{"formula": "In4Al3GaS2Se6", "sg": "P3m1", "xc": "PET-OMat-S+D3(BJ) (machine-learned potential)", "shear modulus (Hill average) [GPa]": 18.04, "Young's modulus (Hill average) [GPa]": 45.70, "elastic constant C11 [GPa]": 81.72, "elastic constant C12 [GPa]": 25.75, "elastic constant C13 [GPa]": 13.47, "elastic constant C33 [GPa]": 43.36}
{"formula": "BaSr2Ti3O9", "sg": "P-3m1", "xc": "rigid-ion Morse (force field)", "shear modulus (Hill average) [GPa]": 92.46, "Young's modulus (Hill average) [GPa]": 234.1, "highest zone-centre vibration of the computed cell [cm⁻¹]": 787.8, "Poisson's ratio (Hill average)": 0.266, "longitudinal speed of sound in a polycrystal [km/s]": 7.332, "transverse speed of sound in a polycrystal [km/s]": 4.142}
{"formula": "Sn2GeSi", "sg": "R3m", "xc": "PET-MAD-S 1.6 (machine-learned potential)", "shear modulus (Hill average) [GPa]": 27.01, "Young's modulus (Hill average) [GPa]": 69.42, "elastic constant C11 [GPa]": 95.42, "elastic constant C12 [GPa]": 37.50, "elastic constant C13 [GPa]": 29.69, "elastic constant C33 [GPa]": 100.5}
{"formula": "Nb6Si2CN3", "sg": "Amm2", "xc": "PET-MAD-S 1.6 (machine-learned potential)", "shear modulus (Hill average) [GPa]": 92.49, "Young's modulus (Hill average) [GPa]": 240.8, "highest zone-centre vibration of the computed cell [cm⁻¹]": 541.1, "Poisson's ratio (Hill average)": 0.302, "longitudinal speed of sound in a polycrystal [km/s]": 6.777, "transverse speed of sound in a polycrystal [km/s]": 3.609}
{"formula": "Hf3TaW2N6", "sg": "P-6", "xc": "SevenNet-0 (machine-learned potential)", "shear modulus (Hill average) [GPa]": 58.20, "Young's modulus (Hill average) [GPa]": 161.1, "elastic constant C11 [GPa]": 271.8, "elastic constant C12 [GPa]": 175.9, "elastic constant C13 [GPa]": 200.4, "elastic constant C33 [GPa]": 473.9}
{"formula": "CoCu3", "sg": "Pm-3m", "xc": "SevenNet-0 (machine-learned potential)", "shear modulus (Hill average) [GPa]": 44.89, "Young's modulus (Hill average) [GPa]": 122.9, "elastic constant C11 [GPa]": 197.0, "elastic constant C12 [GPa]": 136.7, "elastic constant C44 [GPa]": 58.65, "Poisson's ratio (Hill average)": 0.369}
{"formula": "Hf4AgCu", "sg": "C2/m", "xc": "PET-MAD-S 1.6 (machine-learned potential)", "shear modulus (Hill average) [GPa]": 51.01, "Young's modulus (Hill average) [GPa]": 132.7}
{"formula": "HfZrN2", "sg": "C2/m", "xc": "PET-OMAD-S (machine-learned potential)", "shear modulus (Hill average) [GPa]": 142.4, "Young's modulus (Hill average) [GPa]": 359.9, "Poisson's ratio (Hill average)": 0.263, "longitudinal speed of sound in a polycrystal [km/s]": 6.443, "transverse speed of sound in a polycrystal [km/s]": 3.651, "elastic Debye temperature [K]": 534.5}
{"formula": "RuNiSi4", "sg": "P4/mmm", "xc": "SevenNet-l3i5 (machine-learned potential)", "remark": "doubtful: it relaxed to a cell whose proportions differ from the given one's by over 8%", "shear modulus (Hill average) [GPa]": 26.29, "Young's modulus (Hill average) [GPa]": 74.83, "elastic constant C11 [GPa]": 184.3, "elastic constant C12 [GPa]": 161.2, "elastic constant C13 [GPa]": 148.1, "elastic constant C33 [GPa]": 179.7}
{"formula": "TaWCo6", "sg": "P-6m2", "xc": "SevenNet-l3i5 (machine-learned potential)", "shear modulus (Hill average) [GPa]": 76.28, "Young's modulus (Hill average) [GPa]": 210.4, "elastic constant C11 [GPa]": 402.8, "elastic constant C12 [GPa]": 249.4, "elastic constant C13 [GPa]": 212.4, "elastic constant C33 [GPa]": 453.4}
{"formula": "Fe6Ni2AsP3", "sg": "Pm", "xc": "MACE-MPA-0 (machine-learned potential)", "shear modulus (Hill average) [GPa]": 57.58, "Young's modulus (Hill average) [GPa]": 151.9, "highest zone-centre vibration of the computed cell [cm⁻¹]": 373.5, "energy of mixing from Fe3NiP2 and Fe3NiAs2 in the Pmn21 structure [meV/atom]": 15.00, "Poisson's ratio (Hill average)": 0.319, "longitudinal speed of sound in a polycrystal [km/s]": 5.334}
{"formula": "NaLiCu2Se2", "sg": "P4mm", "xc": "PET-OMAD-S (machine-learned potential)", "shear modulus (Hill average) [GPa]": 16.14, "Young's modulus (Hill average) [GPa]": 41.74, "elastic constant C11 [GPa]": 99.14, "elastic constant C12 [GPa]": 13.63, "elastic constant C13 [GPa]": 25.51, "elastic constant C33 [GPa]": 28.07}
{"formula": "YSc2InN4", "sg": "I4/mmm", "xc": "DFT-PBEsol", "shear modulus (Hill average) [GPa]": 122.2, "Young's modulus (Hill average) [GPa]": 301.8, "elastic constant C11 [GPa]": 342.1, "elastic constant C12 [GPa]": 100.2, "elastic constant C13 [GPa]": 120.2}
{"formula": "CdAs2", "sg": "I4122", "xc": "DFT-r2SCAN", "shear modulus (Hill average) [GPa]": 21.97, "Young's modulus (Hill average) [GPa]": 56.57, "elastic constant C11 [GPa]": 52.39, "elastic constant C12 [GPa]": 38.52, "elastic constant C13 [GPa]": 33.65, "elastic constant C33 [GPa]": 91.38}
{"formula": "Zn2Cd2Se2STe", "sg": "Pmm2", "xc": "Stillinger-Weber (force field)", "shear modulus (Hill average) [GPa]": 31.53, "Young's modulus (Hill average) [GPa]": 81.15, "highest zone-centre vibration of the computed cell [cm⁻¹]": 416.4, "energy of mixing from Cd4Se2STe and Zn4Se2STe in the Pmm2 structure [meV/atom]": 17.94, "Poisson's ratio (Hill average)": 0.287, "longitudinal speed of sound in a polycrystal [km/s]": 4.413}
{"formula": "MgCdIn3AlO8", "sg": "R3m", "xc": "MACE-MPA-0 (machine-learned potential)", "shear modulus (Hill average) [GPa]": 54.39, "Young's modulus (Hill average) [GPa]": 143.5, "highest zone-centre vibration of the computed cell [cm⁻¹]": 620.9, "energy of mixing from Mg2In3AlO8 and Cd2In3AlO8 in the R-3m structure [meV/atom]": 9.738}
{"formula": "CoMg4O5", "sg": "Immm", "xc": "MACE-MPA-0 (machine-learned potential)", "shear modulus (Hill average) [GPa]": 88.02, "Young's modulus (Hill average) [GPa]": 220.4, "highest zone-centre vibration of the computed cell [cm⁻¹]": 515.7}
{"formula": "KPb2", "sg": "Fd-3m", "xc": "PET-OMat-S (machine-learned potential)", "shear modulus (Hill average) [GPa]": 0.75, "Young's modulus (Hill average) [GPa]": 2.24, "elastic constant C11 [GPa]": 23.46, "elastic constant C12 [GPa]": 20.35, "elastic constant C44 [GPa]": 0.44, "highest zone-centre vibration of the computed cell [cm⁻¹]": 91.65}
{"formula": "HfZr2N3", "sg": "P-3m1", "xc": "PET-MAD-S 1.6 (machine-learned potential)", "shear modulus (Hill average) [GPa]": 131.9, "Young's modulus (Hill average) [GPa]": 327.2, "elastic constant C11 [GPa]": 376.6, "elastic constant C12 [GPa]": 109.5, "elastic constant C13 [GPa]": 145.5, "elastic constant C33 [GPa]": 339.1}
{"formula": "In6As3Sb2P", "sg": "P31m", "xc": "DFT-PBEsol", "remark": "doubtful", "shear modulus (Hill average) [GPa]": 21.71, "Young's modulus (Hill average) [GPa]": 57.16, "Poisson's ratio (Hill average)": 0.317, "Vickers hardness (empirical estimate) [GPa]": 3.278, "longitudinal speed of sound in a polycrystal [km/s]": 3.823, "transverse speed of sound in a polycrystal [km/s]": 1.980}
{"formula": "RuCoNiCu", "sg": "I-4m2", "xc": "SevenNet-0 (machine-learned potential)", "shear modulus (Hill average) [GPa]": 40.59, "Young's modulus (Hill average) [GPa]": 114.1, "elastic constant C11 [GPa]": 234.4, "elastic constant C12 [GPa]": 191.0, "elastic constant C13 [GPa]": 186.8, "elastic constant C33 [GPa]": 222.1}
{"formula": "Ga2Al2As3Sb", "sg": "R3m", "xc": "PET-OMat-S (machine-learned potential)", "shear modulus (Hill average) [GPa]": 35.13, "Young's modulus (Hill average) [GPa]": 87.32, "elastic constant C11 [GPa]": 106.4, "elastic constant C12 [GPa]": 32.25, "elastic constant C13 [GPa]": 27.82, "elastic constant C33 [GPa]": 121.3}
{"formula": "Pb6CdHgSe2Te6", "sg": "Imm2", "xc": "GFN1-xTB (tight binding)", "shear modulus (Hill average) [GPa]": 35.23, "Young's modulus (Hill average) [GPa]": 91.97, "highest zone-centre vibration of the computed cell [cm⁻¹]": 167.2, "energy of mixing from Pb3HgSeTe3 and Pb3CdSeTe3 in the Amm2 structure [meV/atom]": -0.742, "Poisson's ratio (Hill average)": 0.305, "longitudinal speed of sound in a polycrystal [km/s]": 3.743}
{"formula": "NaAg2Cu3Cl6", "sg": "P31m", "xc": "GFN1-xTB (tight binding)", "shear modulus (Hill average) [GPa]": 5.54, "Young's modulus (Hill average) [GPa]": 15.90, "highest zone-centre vibration of the computed cell [cm⁻¹]": 257.8}